Computed values

Within PET-OMAD-S (machine-learned potential), TiCuPd in P6/mmm (remark: without LO-TO splitting) is found to have a highest zone-center phonon of 295 cm-1.